Computed values

At the PBEsol ΔSCF on r²SCAN+rVV10 geometries level, a surface Mo atom (bonded to 10 Mo, and to C and Ga of the adsorbate; 0.1 Å above the adsorbate-free surface's top heavy atom; one of 2 alike) beside the adsorbed product of the step GaMe3 → GaMe2* + Me* on bare (110)-oriented molybdenum surface (coverage 0.89 per nm²) (remark: its lab check passed, but had no case like this; the product may have lower forms) shows a binding energy of the Mo 3d5/2 photoemission line (zero at the Fermi level, calibrated using one measured line) of 227.78 eV and a Mo 3d5/2 BE shift from the substrate signal of -0.12 eV.